With optB88-vdW, we obtain for Ca2PdAu3Cd2 in P3m1 an electronic DOS in a window of about ±0.2 eV centered on the Fermi energy of 0.370 states/eV per atom.

With DFT (PBEsol), we obtain for W8Pt in I4/mmm, tetragonal (under 8 GPa pressure) an electronic DOS in a window of about ±0.2 eV centered on the Fermi energy of 0.800 states/eV per atom.

With DFT (PBEsol), we obtain for ScIrCoGe in F-43m, cubic (under 20 GPa pressure) an electronic DOS in a window of about ±0.2 eV centered on the Fermi energy of 0.366 states/eV per atom, a Fermi-surface average of v_F of 3.879 10⁵ m/s, a spin polarization around the Fermi energy of 61.19 % and a largest atomic spin magnetic moment of 0.886 μ_B.

With r²SCAN+SOC, we obtain for V2Se3 in R-3c an electronic DOS in a window of about ±0.2 eV centered on the Fermi energy of 0.829 states/eV per atom.

With r2SCAN meta-GGA, we obtain for CoPdAs in P4/nmm, tetragonal (keeping the CoCuAs lattice) an electronic DOS in a window of about ±0.2 eV centered on the Fermi energy of 0.308 states/eV per atom.

Calculations on Cr2Cu5Ni in I4/mmm with HSE06 hybrid DFT yield an electronic DOS in a window of about ±0.2 eV centered on the Fermi energy of 0.191 states/eV per atom, a spin polarization around the Fermi energy of 26.68 % and a largest atomic spin magnetic moment of 3.758 μ_B.

With optB88-vdW, we obtain for hcp tantalum an electronic DOS in a window of about ±0.2 eV centered on the Fermi energy of 1.335 states/eV per atom.

With SCAN+rVV10, we obtain for UCuAs2 in P4/nmm, tetragonal an electronic DOS in a window of about ±0.2 eV centered on the Fermi energy of 1.758 states/eV per atom, a spin polarization around the Fermi energy of 91.09 % and a largest atomic spin magnetic moment of 2.321 μ_B.